1. ordered Hf0.5Zr0.5O2 (#7), defect pair of an O-site vacancy and Ga at the Hf position (V_O–Ga_Hf), polar orthorhombic phase, Hf and Zr in alternate (001) planes, charge -2, spin 1/2, on the O site with 2 Hf and 1 Zr at a mean 2.11 Å, about C1 symmetry, nucleus: Hf with 6 O at 2.03 to 2.33 Å, 3.3 Å from the atom with the most spin: HSE06 (remark: hardly checked against measurements for such a metal; the isotropic part lacks core polarization) isotropic ¹⁷⁷Hf hyperfine coupling a -0.42 MHz, axial ¹⁷⁷Hf hyperfine coupling b (A∥ = a + 2b) 2.92 MHz
2. HfO2 (hafnium dioxide) (#29), defect pair of Mg at the Hf position and F at the O position (Mg_Hf–F_O), charge 0, spin 1/2, on the O site with 3 Hf at a mean 2.10 Å, about C1 symmetry, nucleus: Hf with 7 O at 2.02 to 2.27 Å, 2.27 Å from the atom with the most spin: HSE06 (remark: this charge is never the stable one; the electron may be partly the host's own; the isotropic part lacks core polarization) isotropic ¹⁷⁷Hf hyperfine coupling a -14.6 MHz, axial ¹⁷⁷Hf hyperfine coupling b (A∥ = a + 2b) -0.56 MHz